Computed values

At the r²SCAN+rVV10 level, the etch step *PdF + *F → PdF2(g) (the Pd is an adatom, and takes F from the terrace) on Pd(111) with 1.0×10¹⁴ cm⁻² F adsorbed on the terrace (in-plane supercell area: 1.05 nm2) (remark: r2SCAN+rVV10's magnetism here may be an artefact; the saddle may be that of another motion) shows a zero-point correction to the activation barrier of -0.01 eV.